DFT results

## amorphous SiO2 dried to 1.4 free OH per nm², with strained Si atoms exposed, bis(ethylcyclopentadienyl)ruthenium adsorbed on a full inhibitor layer of aniline (bound by aniline → C6H6N* + H*; 1.4 per nm²), less one molecule per cell,, lateral cell area: 1.45 nm²
transition-state theory on ωB97M-V//r2SCAN+rVV10 results
remark: not checked against measurements; crowded by its periodic images; one patch of a glass that a learned potential made; the slab has a lower form; with estimated vibrations
Arrhenius activation energy of molecular desorption (250 °C): 1.10 eV
log10 of the rate constant of molecular desorption in s⁻¹ (150 °C): 5.2
log10 of the rate constant of molecular desorption in s⁻¹ (250 °C): 7.7
log10 of the rate constant of molecular desorption in s⁻¹ (350 °C): 9.4